Computed values

* Pt8Ag in I4/mmm, on the lattice of Pt8Cu: EAM (force field) (remark: without LO-TO splitting) maximum zone-center phonon frequency (no LO-TO splitting) 188 cm-1
* Cu2Rh in No. 164: PET-MAD-S 1.6 (machine-learned potential) lowest optical phonon frequency at Γ (imaginary shown as negative) 95.83 cm-1
* PbCo2Sc in No. 225: PBEsol Debye temperature from elastic constants 348.5 K
* La2Al2SeS3 in Pm: HSE06 (remark: doubtful: it includes the strain energy of another functional's geometry) energy of mixing ΔE_mix (reference states: LaAlSe2 and LaAlS2, both in space group P21/m) 14.49 meV atom⁻¹
* Cu2Ni in No. 139, -2.4% strain applied along the [110] axis: PBEsol V/N 10.9 Å³ per atom
* GaHg2AgTe4 in No. 121: WC (remark: without LO-TO splitting) maximum zone-center phonon frequency (no LO-TO splitting) 199 cm-1
* YSc5Se3S3 in Cm: r2SCAN formation energy from the elements -2.02 eV atom⁻¹
* Al3BN2As2 in P3m1: r2SCAN lowest optical phonon frequency at Γ (imaginary shown as negative) 67.58 cm-1
* RbYTe2 in P63/mmc: PET-MAD-S 1.6 (machine-learned potential) V/N 37.5 Å³ per atom
* magnesium indium selenide (MgIn2Se4) in No. 111: HSE06 theoretical min. direct gap 2.042 eV
* ordered Sn0.125Ge0.75Si0.125 in No. 160: GAM formation energy from the elements 0.05 eV atom⁻¹
* Zn3Cd3SeOTe4 in No. 8: r2SCAN mass density 5.757 g/cm3, mean nearest-neighbor separation 2.468 Å, unit cell dimension a 22.50 Å, length of lattice vector b 4.244 Å, lattice parameter c 6.879 Å, β (conventional cell) 90.73 deg